Within r²SCAN ΔSCF, N on O's site next to interstitial H in alpha-Al2O3 (R-3c) (charge 0, atom: O with 4 Al at 1.84 to 2.02 Å, 2.7 Å from the defect) (remark: such values missed their lab check) is found to have a change in oxygen 1s binding energy from its perfect-crystal value of -0.13 eV, an initial-state O 1s binding-energy shift with respect to the pristine crystal of -0.10 eV and a final-state term of the O 1s CLS (referenced to the defect-free bulk) of -0.03 eV.
The point defect Sn_In in InGaZnO₄ (IGZO) (P2/m, monoclinic) (Ga and Zn ordered in rows, charge +1, on the In site with 6 O at 2.17 to 2.23 Å, atom: O with 1 Zn at 2.02 Å, 1 Sn at 2.08 Å and 2 In at 2.20 to 2.21 Å, 2.1 Å from the defect) was studied in r²SCAN ΔSCF (remark: such values missed their lab check), where its O 1s core-level shift relative to the same site in the perfect crystal equals 0.69 eV, its ΔEB(O 1s) relative to the perfect-crystal O site average equals 0.46 eV, its initial-state term of ΔEB(O 1s) (defective minus perfect crystal, same site) equals 0.69 eV and its final-state term of the O 1s CLS (referenced to the equivalent site in the defect-free bulk) equals 0.00 eV.
Within PBEsol ΔSCF on r²SCAN geometries, a nearest-neighbor Sn_Hf–Sn_Hf pair in m-hafnium oxide (charge 0, atom: O with 2 Sn at 2.04 to 2.11 Å and 1 Hf at 2.07 Å, 2.0 Å from the defect) (remark: such values missed their lab check) is found to have an O 1s core-level shift relative to the same site in the perfect crystal of 0.04 eV and a ΔEB(O 1s) relative to the perfect-crystal O site average of -0.19 eV.
An O atom (in C7H5CoO2; bonded to C, and to Si of the surface) of reacted CoCp(CO)2 (inserted into a surface Si-Si bond) on F/Si(100)-(2×1) (1 ML, one F per dimer atom) (at a coverage of 0.85/nm²) was studied in r²SCAN ΔSCF on r²SCAN+rVV10 geometries (remark: not checked against measurements; other products may be lower), where its core-level O 1s binding-energy shift (relative to O bonded to C in gaseous CoCp(CO)2) equals -0.93 eV, its initial-state part of the O 1s shift (relative to O bonded to C in gaseous CoCp(CO)2) equals 1.02 eV and its final-state (screening) part of the O 1s shift (relative to O bonded to C in gaseous CoCp(CO)2) equals -1.95 eV.
An O atom (of a hydroxyl; neighbours Zn at 2.05 Å (which has 5 O), Zn at 2.11 Å (5 O), In at 2.23 Å (5 O); H at 0.976 Å; 0.98 Å from the defect) at interstitial H (charge -1; as a hydroxyl; nearest metals Zn at 2.5 Å, Zn at 2.6 Å, Ga at 2.7 Å, In at 2.8 Å and Ga at 3.0 Å) in a-InGaZnO (In:Ga:Zn = 2:1:1) was studied in HSE06 ΔSCF on r²SCAN geometries (remark: a learned potential made the glass; the structure isn't a minimum in HSE06; metals trap two of the electrons, and in HSE06 such forms are almost never as stable as charge +1; includes a lasting rearrangement of the glass; without the cell's charged background, about 0.2 eV higher per unit of positive charge), where its O 1s core-level shift (CLS) from the mean O binding energy in the pristine film equals 0.97 eV.
Within HSE06 ΔSCF on r²SCAN+rVV10 geometries, an O atom (in OH; bonded to H, and to C of the surface; accepting an H bond from O, donating an H bond to O) of reacted H2O2 (split into OH (on Si) and CH4O (with CH3 from the slab, with no bond to the surface)) on amorphous SiO2 with 4.1 Si-CH3 per nm² (coverage 0.69 per nm²) (remark: not checked against measurements; one small patch, and a learned potential made the glass; other products may be lower) is found to have a ΔBE(O 1s) vs. O bonded to H and O in H₂O₂(g) of -2.74 eV.
Within PBEsol ΔSCF on HSE06 geometries, an O atom (bonded to 1 Si at 1.65 Å and 2 In at 2.14 to 2.17 Å; 0.4 Å into the amorphous SiO2 from the interface) in a stack of amorphous InGaZnO₄ with an amorphous SiO₂ overlayer (model #2) (remark: atoms' shifts narrowly missed their lab check; one small model of the interface; includes this model's interface dipole) is found to have an EB − ⟨EB⟩ for O 1s (average taken inside the amorphous InGaZnO₄) of 1.44 eV, an initial-state O 1s core-level shift with respect to the average line position inside the a-InGaZnO₄ of 0.73 eV and a final-state contribution to the O 1s core-level shift relative to the mean line inside the amorphous InGaZnO₄ of 0.71 eV.
Within HSE06 ΔSCF, an O atom (bonded to 1 Zn at 1.94 Å, 1 Hf at 2.09 Å and 1 In at 2.22 Å; 1.5 Å into the amorphous In3GaZn2O8 from the interface) in a stack of amorphous HfO2 on amorphous In3GaZn2O8 (remark: atoms' shifts narrowly missed their lab check; one small model of the interface) is found to have an EB − ⟨EB⟩ for O 1s (average taken inside the amorphous In₃GaZn₂O₈) of -0.57 eV.
An O atom (bonded to H and C, and to Ru of the surface; donating an H bond to O) of intact adsorbed EtOH on (2×2)-O/Ru(0001) (0.25 ML, hcp hollow) (at a coverage of 0.99/nm²) was studied in PBEsol ΔSCF on r²SCAN+rVV10 geometries (remark: not checked against measurements), where its core-level O 1s binding-energy shift (relative to O bonded to H and C in gaseous EtOH, after adding the adsorbate-free surface's work function) equals -0.46 eV.
An O atom (of a hydroxyl; neighbours Ga at 1.85 Å (which has 4 O), Zn at 2.18 Å (5 O); H at 0.972 Å; 0.97 Å from the defect) at interstitial H (charge +1; as a hydroxyl; nearest metals Ga at 2.4 Å, Zn at 2.5 Å, Ga at 3.1 Å, In at 3.2 Å and Zn at 3.7 Å) in a-InGaZnO (In:Ga:Zn = 3:2:1) was studied in LAK ΔSCF on r²SCAN geometries (remark: a learned potential made the glass; without the cell's charged background, about 0.2 eV higher per unit of positive charge), where its O 1s core-level shift (CLS) from the mean O binding energy in the pristine film equals 2.06 eV.
An O atom (bonded to 1 Si at 1.71 Å and 2 Hf at 2.10 to 2.12 Å; 2.1 Å from the defect's centre; 0.5 Å into the monoclinic HfO2 from the interface) at an O vacancy (charge +2; 2.6 Å into the monoclinic HfO2 from the interface) in a stack of HfO₂ (monoclinic, (001) orientation) on SiO₂ (amorphous) was studied in r²SCAN ΔSCF on HSE06 geometries (remark: atoms' shifts narrowly missed their lab check; one small model of the interface), where its O 1s XPS peak shift on the binding-energy scale, measured from the mean position inside the defect-free monoclinic-phase HfO₂ equals 1.81 eV.
An O atom (bonded to 2 Si at 1.62 Å with an angle of 149°; 1.6 Å from the defect's centre; 1.8 Å into the amorphous SiO2 from the interface) at a Si dangling bond (backed by two O and one Si) (charge 0; spin moment 1 μB; 1.4 Å into the amorphous SiO2 from the interface) in a stack of SiO2 on Si(110) was studied in r²SCAN ΔSCF on HSE06 geometries (remark: atoms' shifts narrowly missed their lab check; one small model of the interface; the mean of any spin-split line), where its oxygen 1s binding energy minus its average over the interior of the amorphous SiO₂ lacking the defect equals -0.80 eV.
An O atom (bonded to 3 Hf at 2.01 to 2.16 Å; 4.6 Å into the amorphous HfO2 from the SiO2/HfO2 interface nearest the channel's upper face) in a stack of aluminum-doped HfO₂/SiO₂ on (001) silicon was studied in HSE06 ΔSCF (remark: atoms' shifts narrowly missed their lab check; one small model of the interface; includes this model's interface dipole), where its O 1s photoelectron peak shift in binding energy, zeroed at the mean line within the amorphous SiO₂ film on the channel's upper side equals -0.99 eV.
Within r²SCAN ΔSCF, a nearest-neighbor Mg_Ga–v_O pair in β-gallium oxide (C2/m, monoclinic) (charge +1, on the O site with 4 Ga at 1.87 to 2.08 Å and the Ga site with 6 O at 1.94 to 2.08 Å, atom: O with 2 Ga at 1.81 Å and 1 Mg at 1.91 Å, 1.9 Å from the defect) (remark: such values missed their lab check) is found to have an O 1s core-level shift relative to the same site in the perfect crystal of -0.25 eV, a ΔEB(O 1s) relative to the perfect-crystal O site average of -0.13 eV, an initial-state term of ΔEB(O 1s) (defective minus perfect crystal, same site) of -0.46 eV and a final-state term of the O 1s CLS (referenced to the equivalent site in the defect-free bulk) of 0.21 eV.
A vacancy of O next to a vacancy of Zr in ZrSiO4 (I41/amd) (charge -2, atom: O with 2 Si at 1.65 to 1.76 Å and 1 Zr at 2.35 Å, 4.2 Å from the defect) was studied in HSE06 ΔSCF on r²SCAN geometries (remark: such values missed their lab check), where its change in oxygen 1s binding energy from its perfect-crystal value equals 1.04 eV.
Within LAK ΔSCF on r²SCAN geometries, an O atom (neighbours Ga at 1.87 Å (which has 4 O), In at 2.09 Å (5 O), In at 2.10 Å (4 O); 2.35 Å from the defect) at an O vacancy (charge 0; the missing O was bonded to 3 In; nearest metals In at 1.7 Å, In at 2.1 Å, In at 2.1 Å, In at 3.1 Å and In at 3.6 Å) in a-InGaZnO (In:Ga:Zn = 10:1:1) (remark: not checked against measurements; a learned potential made the glass) is found to have an O 1s core-level shift (CLS) from the mean O binding energy in the pristine film of 0.17 eV.
An O atom (neighbours Ga at 1.80 Å (which has 4 O), Zn at 1.88 Å (4 O), Zn at 1.93 Å (5 O)) in amorphous Ga-Zn-O with Ga:Zn = 1:2 (pristine structure from quench run 2) was studied in LAK ΔSCF on r²SCAN geometries (remark: not checked against measurements; a learned potential made the glass), where its O 1s core-level shift (CLS) from the mean O binding energy in the pristine film equals -0.46 eV.
Within HSE06 ΔSCF on r²SCAN geometries, the point defect Ru_Zr in monoclinic zirconia (charge -2, atom: O with 3 Zr at 2.07 to 2.13 Å, 2.9 Å from the defect) (remark: such values missed their lab check) is found to have an O 1s core-level shift relative to the same site in the perfect crystal of -1.08 eV and a ΔEB(O 1s) relative to the perfect-crystal O site average of -0.83 eV.
Within PBEsol ΔSCF on r²SCAN+rVV10 geometries, an O atom (bonded to 2 Si of the surface) of reacted RuO4 (split into O3Ru (on Ni and Si) and O (on Si)) on bare (010) surface of NiSi (space group Pnma, b < a and b < c) (at a coverage of 0.89/nm²) (remark: not checked against measurements; the thin slab distorts; the surface is metastable, as it has a lower form; other products may be lower) is found to have an O 1s binding energy shift relative to O bonded to Ru in gas-phase RuO₄ (work function of the adsorbate-free surface added) of -3.98 eV.
An O atom (bonded to 3 Hf at 2.04 to 2.21 Å; 5.0 Å from the defect's centre; 4.3 Å into the amorphous HfO2 from the interface) at an O vacancy (charge +1; spin moment 1 μB; 1.7 Å into the amorphous HfO2 from the interface) in a stack of a-HfO₂-coated a-Al₂O₃ was studied in r²SCAN ΔSCF on HSE06 geometries (remark: atoms' shifts narrowly missed their lab check; one small model of the interface; the mean of any spin-split line; includes a wider rearrangement of the stack; the carrier is trapped on other atoms nearby), where its O 1s CLS vs. the same atom with the defect absent equals 1.06 eV.
The point defect Mg_In in bixbyite indium oxide (Ia3̄, cubic) (charge -1, on the In site with 6 O at 2.18 Å, atom: O with 3 In at 2.11 to 2.20 Å and 1 Mg at 2.15 Å, 2.1 Å from the defect) was studied in r²SCAN ΔSCF (remark: such values missed their lab check), where its change in oxygen 1s binding energy from its perfect-crystal value equals -0.70 eV, its initial-state O 1s binding-energy shift with respect to the pristine crystal equals -0.80 eV and its final-state term of the O 1s CLS (referenced to the defect-free bulk) equals 0.10 eV.
Within r²SCAN ΔSCF, a nearest-neighbor Oᵢ–Oᵢ pair in zinc-blende Si₀.₅Ge₀.₅ (an ordered alloy, charge 0, atom: O with 1 Si at 1.62 Å and 1 Ge at 1.84 Å, part of the defect) (remark: such values missed their lab check; one k-point can split like atoms by about 0.3 eV) is found to have an O 1s core-level binding energy shift relative to interstitial O in charge state 0 of -0.05 eV, an initial-state component of the O 1s XPS chemical shift, referenced to the oxygen interstitial in the 0 charge state of -0.03 eV and a final-state screening term in ΔEB(O 1s) relative to O_i(q = 0) of -0.02 eV.
Within PBEsol ΔSCF on r²SCAN geometries, an O atom (bonded to 1 Al at 2.00 Å and 5 Ti at 2.23 to 2.38 Å; bonded to the added Al; in the electrode's outer plane) at Al on N's site (2.0 Å into the monoclinic ZrO2(010) from the electrode's outer plane) in a stack of monoclinic ZrO2(010) between TiN(001) electrodes with 5.5 more O per nm² (remark: atoms' shifts narrowly missed their lab check; one small model of the interface; includes a wider rearrangement of the stack; atoms move off their sites) is found to have an O 1s CLS vs. the same atom with the defect absent of 1.05 eV, an initial-state term of ΔEB(O 1s) relative to the same atom in the defect-free model of 1.05 eV and a final-state (screening) contribution to the O 1s binding energy shift relative to the same atom in the defect-free structure of 0.00 eV.
Within HSE06 ΔSCF on r²SCAN geometries, a nearest-neighbor Mg_Si–Oᵢ pair in beta-silicon nitride (charge -2, atom: O with 1 N at 1.51 Å and 1 Mg at 2.04 Å, part of the defect) (remark: such values missed their lab check) is found to have an O 1s core-level shift with respect to O_N in the +1 charge state of -4.77 eV.